{"compound": "hydroxylated m-HfO₂(1̄11) with terminal and bridging OH coverages of 2.3 and 2.3 nm⁻²", "system": "F atom (bonded to C; one of 3 alike) of intact adsorbed CF3COOH, areal coverage of 0.76 per square nanometer", "method": "HSE06 ΔSCF on r2SCAN+rVV10 geometries", "remark": "its lab check passed, but had no case like this; at best metastable, as a reacted form is lower; a bond of the surface opens", "core-level F 1s binding energy (from the vacuum level of the adsorbate-free surface, calibrated to one measured line) [eV]": 692.69}
{"compound": "α-cristobalite SiO₂(101) with 4.9 Q³ silanols/nm²", "system": "F atom (in F4P; bonded to P; F-P 1.60 Å; one of 2 alike) of reacted PF5 (split into F4HOP (with OH from the slab, with no bond to the surface) and F (on Si)), areal coverage of 0.61 per square nanometer", "method": "PBEsol ΔSCF on r2SCAN+rVV10 geometries", "remark": "its lab check passed, but had no case like this; other products may be lower", "core-level F 1s binding energy (from the vacuum level of the adsorbate-free surface, calibrated to one measured line) [eV]": 692.56}
{"compound": "hydroxylated α-Al₂O₃(0001) (15.3 bridging OH/nm²)", "system": "F atom (bonded to Hf; accepting an H bond from O; one of 3 alike) of intact adsorbed HfF4, areal coverage of 0.73 per square nanometer", "method": "HSE06 ΔSCF on r2SCAN+rVV10 geometries", "remark": "its lab check passed, but had no case like this", "core-level F 1s binding energy (from the vacuum level of the adsorbate-free surface, calibrated to one measured line) [eV]": 688.13}
{"compound": "hydrogen-terminated silicon (110) with one hydrogen atom on each outermost silicon atom", "system": "F atom (bonded to Si of the surface; one of 2 alike) of reacted XeF2 (split into Xe (with no bond to the surface) and 2 × F (on Si)), areal coverage of 0.80 per square nanometer", "method": "HSE06 ΔSCF on r2SCAN+rVV10 geometries", "remark": "its lab check passed, but had no case like this; other products may be lower", "core-level F 1s binding energy (from the vacuum level of the adsorbate-free surface, calibrated to one measured line) [eV]": 689.96}